{"compound": "clean GaSb(110)", "system": "reaction AsH2C(CH3)3(g) → AsHC(CH3)3* + H* (dissociative adsorption; AsHC(CH3)3 goes to the Ga atom and H to the Sb atom) at two bonded surface atoms (bare Ga and bare Sb), 1.58 nm² cell", "method": "r2SCAN+rVV10", "net charge of the reacting Sb atom from Bader analysis of the transition state [e]": -0.24, "net charge of the reacting Ga atom from Bader analysis of the transition state [e]": 0.40, "net charge of the reacting As atom from Bader analysis of the transition state [e]": 0.30, "net charge of the reacting H atom from Bader analysis of the transition state [e]": -0.11}